DFT results

The etch step (*O)3SiH + HF(g) + H2O(g) → (*O)2SiHF + *OH + H2O(g) (HF breaking the Si-O back bond, with H2O as the proton's relay) on α-cristobalite SiO2(101) with 4.9 Si-H per nm² (1.63 nm² cell) was studied in rev-vdW-DF2//r2SCAN+rVV10 (remark: not checked against measurements), where its E(slab with both reactants co-adsorbed) − E(slab) − ΣE(isolated molecules) equals -0.76 eV, its reaction energy from separated reactants to separated products equals 0.15 eV, its ΔE on going from isolated reactants to isolated products at the preferred site among those tested equals -0.34 eV and its ΔE (separated reactants → adsorbed products) equals -0.34 eV.